Calculated properties

compound  space group  system  theory  remark  result
transition state for the gas-phase protolysis reaction MoO<sub>2</sub>Cl<sub>2</sub> + CH<sub>3</sub>SH → MoO<sub>2</sub>(CH<sub>3</sub>S)Cl + HCl  -  singlet-state reaction  ωB97X-D3(BJ)  -  bond-breaking Mo···Cl distance 2.74 Å; Mayer bond order of the scissile molybdenum–chlorine bond 0.44; bond-breaking H···S distance 1.76 Å; Mayer bond order of the scissile hydrogen–sulfur bond 0.32; length of the forming Mo–S bond 2.44 Å; Mayer bond order between the bond-forming Mo and S atoms 0.83
fluorinated rutile SnO2(110), with 9.3 F per nm²  -  reaction Sn* + F* + HBr(g) → SnBr* + HF(g) at a top Sn atom (originally bonded to 5 O and 1 F), 1.29 nm² cell  rev-vdW-DF2//r²SCAN+rVV10  not checked against measurements; sensitive to the slab's thickness  reaction energy of the ligand's uptake -0.41 eV
an extra O atom in amorphous W4N  -  mean over cells, no tunneling  RPBE + harmonic transition-state theory on rescaled r²SCAN geometries and vibrations  not checked against measurements; a site's energy may be too low, if the glass itself settled; a most stable site has a host atom moved to another place, and a lower one may have been missed; the glass itself settled at a site, which makes this unsure; a cell of the glass isn't fully settled; the settled glass's own saddles weren't calculated, which makes the barrier unsure; the search's rougher settings may have chosen the wrong site or path; for H in metallic glasses such barriers are mostly above the measured ones; a learned potential made the glass; may be off by several orders of magnitude  log₁₀[D(25 °C)/(m²/s)] -42.5; log₁₀[D(100 °C)/(m²/s)] -35.3; log₁₀[D(400 °C)/(m²/s)] -22.5
GaN  -  Mg at the Ga position adjacent to F at the N position, charge 0, spin 1/2, about C1 symmetry, nucleus: N with 4 Ga at 1.94 to 1.95 Å, 1.95 Å from the atom with the most spin  HSE06  this charge is never the stable one  site-projected net spin of p character (PAW sphere) 0.037 electrons
a 3-atom Mg cluster on monolayer h-BN  -  lowest heaped or upright form  r²SCAN+rVV10  -  shortest Mg-Mg bond length in the cluster 3.24 Å; shortest distance to a surface N atom 3.87 Å; net atomic charge summed over the cluster, Bader method 0.10 e; net Hirshfeld spin moment of the cluster 0.0 Bohr magnetons; E<sub>adh</sub> (vs. isolated cluster at its as-adsorbed geometry, positive if bound) 0.28 eV
gas-phase reaction Rh(Me-amd)(CO)<sub>2</sub> + Cl → Rh(CH<sub>3</sub>NC(CH<sub>3</sub>)NCH<sub>2</sub>)(CO)<sub>2</sub> + HCl  -  Me-amd: N,N'-dimethylacetamidinate  transition-state theory with Eckart tunneling on ωB97M-V//ωB97X-D3(BJ)  not checked against measurements; in ωB97M-V at 300 °C it's limited by collisions, so only an upper bound; overstated, as the saddle lies below the reactants  high-pressure-limit log₁₀(reaction efficiency per collision) at 100 °C 0.0; high-pressure-limit log₁₀(reaction efficiency per collision) at 200 °C 0.0; high-pressure-limit log₁₀(reaction efficiency per collision) at 300 °C 0.0; high-pressure-limit log₁₀(reaction efficiency per collision) at 400 °C -0.1
F_O in an amorphous HfO<sub>2</sub>/amorphous SiO<sub>2</sub> stack between TiN(001) electrodes with 1.7 excess O per nm²  -  7.5 Å from the electrode's outer plane at interface 1 (with the amorphous HfO2), in the amorphous HfO2, at a site bonded to 3 Hf, 8.6×10¹³ per cm²  HSE06  one site in one model  equilibrium defect charge state at the electrode's Fermi level 1 e; electrons donated by the defect to the electrode (Bader) 0.44; length of the shortest bond formed by the F atom, with Hf 2.110 Å; net atomic charge of F from Bader analysis -0.82 e
GeCl<sub>4</sub> + PH<sub>3</sub> → GeCl<sub>3</sub>PH<sub>2</sub> + HCl (gas-phase protonolysis)  -  -  transition-state theory with Eckart tunneling on PW6B95-D3(BJ)//ωB97X-D3(BJ)  the same calculation in ωB97M-V missed its lab check on rates  base-10 logarithm of the limiting high-pressure rate constant k<sub>∞</sub> in cm³ molecule⁻¹ s⁻¹ at 100 °C -32.5; base-10 logarithm of the limiting high-pressure rate constant k<sub>∞</sub> in cm³ molecule⁻¹ s⁻¹ at 200 °C -28.4; base-10 logarithm of the limiting high-pressure rate constant k<sub>∞</sub> in cm³ molecule⁻¹ s⁻¹ at 300 °C -25.6; base-10 logarithm of the limiting high-pressure rate constant k<sub>∞</sub> in cm³ molecule⁻¹ s⁻¹ at 400 °C -23.6
adsorbate-free MgO(100)  -  ordered monolayer of the sulfonic acid C18H38O3S (R-SO3H → RSO3* + H*, R = octadecyl, H* on a surface anion)  r²SCAN+rVV10 on rev-vdW-DF2 geometries  this kind of calculation missed its lab check  grafting density σ with minimum energy per molecule (σ = 3.25, 3.79 or 4.55) 4.55 molecules/nm²
dissociation step Mo(CH<sub>2</sub>CHCHCH<sub>2</sub>)<sub>3</sub>(ad) → Mo(CH<sub>2</sub>CHCHCH<sub>2</sub>)<sub>2</sub>(ad) + CH<sub>2</sub>CHCHCH<sub>2</sub>(ad) on Mo(110) precovered with 1.7 × 10¹⁴ CH<sub>2</sub>CHCHCH<sub>2</sub>/cm²  -  slab cell with a surface area of 1.75 nm²  harmonic transition-state theory on RPBE//rev-vdW-DF2  the barrier may be far too high, as the path may not begin at the reactant's lowest pose; a lower path, on which other bonds change too, may exist; only an estimate, as no saddle converged; may be too fast, as any rise to the separated fragments isn't counted  log10 of the forward rate constant in s⁻¹ at 200 °C -3.2; log10 of the forward rate constant in s⁻¹ at 300 °C -0.2; log10 of the forward rate constant in s⁻¹ at 400 °C 1.9
Hf on Si's site near the interface of HfO2 on Si(001)  -  2.7 Å into the Si from interface 2, the lower (001) face of Si against HfO2, at a site bonded to 4 Si, Fermi level at the VBM of Si, against hcp Hf and Si  r²SCAN  one site in one model; includes a wider rearrangement of the stack; its depth differs with its charge; not checked against measurements  defect formation energy E<sub>f</sub> for q = +2 2.64 eV
silicon-rich hydrogenated amorphous silicon nitride (SiN:H) with 13% H (modelled as Si52N56H16)  -  reaction Si-H + H2 → Si-H + H2 of one molecule with one Si-H bond, at one 1.48 Å bond picked as typical, with the attacked Si bonded to 1 H and 3 N, and the leaving H to 1 Si  rev-vdW-DF2 on r²SCAN+rVV10 geometries  barely checked against measurements; the glass is a bond-switching model; other bonds change too; probably about 0.2 eV too low, to judge by coupled cluster on molecules  energy of the activated complex relative to the free gas and the bare glass 2.41 eV; activation energy relative to the molecule's lowest-energy state next to the bond 2.50 eV
bare Co(0001) slab  -  surface Co atom (bonded to H and 9 Co, and to C of the adsorbate; level with the adsorbate-free surface's top heavy atom) beside the adsorbed product of the step NMe2* → MeN=CH2* + H* (earlier: NMe2 is adsorbed alone), adsorbate coverage of 1.19 per nm²  r²SCAN ΔSCF on r²SCAN+rVV10 geometries  its lab check passed, but had no case like this; its calibration, in a metal, may not carry over; the product may have lower forms; about the mean of a spin-split line  Co 2p3/2 core-level binding energy (CLBE, Fermi-level reference, aligned to one measured peak) 778.34 eV
CH<sub>2</sub>NN(ads) on Pt(111)  -  -  rev-vdW-DF2  -  d(C_ads–Pt_surf), shortest 2.07 Å; d(N_ads–Pt_surf), shortest 2.04 Å; length of the C–H bond in the adsorbed state 1.10 Å; length of the C–N bond in the adsorbed state 1.45 Å; d(N–N) in the adsorbate 1.18 Å
substitutional chlorine impurity (Cl_O) in amorphous In-Ga-Zn-O of composition In:Ga:Zn = 4:2:3  -  O site, d(In–O) = 2.05, 2.10, 2.11 Å in the defect-free cell  r²SCAN  a learned potential made the glass; not checked against measurements; one site in one model; includes a lasting rearrangement of the glass  Fermi level, counted upwards from the conduction band minimum, at which the ion takes two electrons and parts into a neutral O vacancy and a distant ion (charge +1) 0.85 eV
melt-quenched amorphous InGaZnO<sub>4</sub> (quench rate 3 K/ps)  -  Zn atom (with a share of the trapped electrons; neighbours O at 1.98, 2.01 and 2.08 Å; nearest metal Ga at 2.50 Å; 1.42 Å from the defect) at an O vacancy with one H 2.4 Å away (charge -1; as H on metal; the missing O was bonded to 2 Ga and 1 Zn; the metals nearest to the vacant site are Zn at 1.4 Å, Ga at 1.4 Å, Ga at 2.0 Å, Zn at 3.4 Å and Zn at 3.7 Å)  r²SCAN  a learned potential made the glass; it may ionize in a larger cell; metals trap two of the electrons, and in HSE06 such forms are almost never as stable as charge +1  increase in s-electron count within the atomic sphere relative to the same atom without the defect 0.05
HfO2  Pca21  Sr on Hf's site next to interstitial H, in its lowest form at each charge  r²SCAN  not checked against measurements  lowest principal value of the defect elastic dipole, q = -3, Fermi energy at the valence-band maximum (expansion positive) 15.2 eV; middle eigenvalue of the elastic dipole tensor, charge state -3, E<sub>F</sub> at the valence band maximum (positive for lattice expansion) 22.4 eV; largest principal elastic dipole component, q = -3, Fermi level referenced to and set at the VBM (positive sign for lattice dilation) 36.2 eV
α-cristobalite SiO<sub>2</sub>(101) slab bearing 4.9 single silanols (≡Si-OH) per square nanometer of surface  -  band of the O-H stretch of weakly hydrogen-bonded OH bonded to Si (the 2nd highest in wavenumber of 3 such; one mode per cell) at the reacting site after the step Zr-O-H* + HfCl4 → Zr-O-HfCl3* + HCl (earlier: ZrCl4 binds at O-H and loses Cl as HCl, then H2O replaces the grafted group's Cl with OH, releasing HCl (three times)), 1.6 nm² per periodic cell  r²SCAN+rVV10  not checked against measurements; the product may have lower forms  out-of-plane IR intensity per cell 170 km/mol
beta-Ga2O3  C2/m  Zn on Ga's site next to Zn on Ga's site, charge -1, spin 1/2, on the Ga site with 4 O at a mean 1.84 Å and the Ga site with 4 O at a mean 1.84 Å, about Cs symmetry, nucleus: Ga with 6 O at 1.93 to 2.08 Å, 1.97 Å from the atom with the most spin  r²SCAN on HSE06 geometries  the isotropic part lacks core polarization; in a test radical the isotropic part was over 25% off the all-electron value  isotropic hf interaction constant a of ⁶⁹Ga -66.7 MHz; ⁶⁹Ga anisotropic hyperfine parameter b (A∥ = a + 2b) 0.49 MHz
amorphous mixed oxide of indium, gallium and zinc in the atomic proportions 2:1:3  -  In atom (neighbours O at 2.13, 2.16, 2.18, 2.23 and 2.26 Å; H at 1.96 Å; nearest metal Zn at 3.08 Å; 1.96 Å from the defect) at an O vacancy holding two H (charge 0; as two H on metals; the missing O was bonded to 3 In and 1 Zn; nearest metals In at 2.0 Å, In at 2.1 Å, Zn at 2.5 Å, In at 2.6 Å and Zn at 3.2 Å)  HSE06 on r²SCAN geometries  such values missed their lab check, which had only other elements; a learned potential made the glass  ¹¹⁵In nuclear quadrupole coupling constant (C_Q) 117 MHz; η<sub>Q</sub> 0.83
amorphous mixed oxide of indium, gallium and zinc in the atomic proportions 3:2:1  -  O atom (bonded to 1 In and 2 Ga; 2.93 Å from the defect) at an O vacancy (charge 0; the missing O was bonded to 1 In and 2 Ga; nearest metals Ga at 1.5 Å, Ga at 1.7 Å, In at 2.7 Å, Ga at 3.3 Å and Zn at 3.6 Å)  r²SCAN  such values missed their lab check; a learned potential made the glass  ¹⁷O NMR quadrupolar coupling parameter C_Q 6.00 MHz; η<sub>Q</sub> 0.35
Si  -  C interstitial defect adjacent to a Zn substitutional, overall spin moment 0 μB when the defect charge is 0, 1 μB when it is -1, metastable arrangement when it is 0  HSE06  the same atoms are lower as another defect; such values missed their lab check  Franck–Condon energy E<sub>FC</sub> in final charge state 0, from the ground-state geometry of initial charge state -1 0.07 eV; Huang–Rhys factor on the q = 0 potential energy surface, starting from the q = -1 structure 2.7; 1D effective phonon energy ħΩ, charge 0, 0/-1 CCD 26 meV; Franck–Condon energy E<sub>FC</sub> in final charge state -1, from the ground-state geometry of initial charge state 0 0.07 eV; Huang–Rhys factor on the q = -1 potential energy surface, starting from the q = 0 structure 2.8; 1D effective phonon energy ħΩ, charge -1, 0/-1 CCD 25 meV
clean AlSb(110)  -  reaction PH3(g) → PH2* + H* (dissociative adsorption; PH2 goes to the Al atom and H to the Sb atom) at two bonded surface atoms (bare Al and bare Sb), 1.61 nm² cell  transition-state theory on RPBE//r²SCAN+rVV10  r2SCAN+rVV10 missed its lab check on barriers  log10(rate/s⁻¹) per free site from the gas at 1 Torr, 400 °C -3.3; log10(rate/s⁻¹) per free site from the gas at 1 Torr, 550 °C -2.1; log10(rate/s⁻¹) per free site from the gas at 1 Torr, 700 °C -1.3; log10 of the rate constant in s⁻¹ from the adsorbed state at 400 °C 4.3; log10 of the rate constant in s⁻¹ from the adsorbed state at 550 °C 5.8; log10 of the rate constant in s⁻¹ from the adsorbed state at 700 °C 6.9
a single Mn adatom on bare WC(0001), ending in W  -  -  r²SCAN+rVV10  this method missed its lab check on barriers; functionals disagree on its spin  lowest-barrier direction's hop activation energy 0.109 eV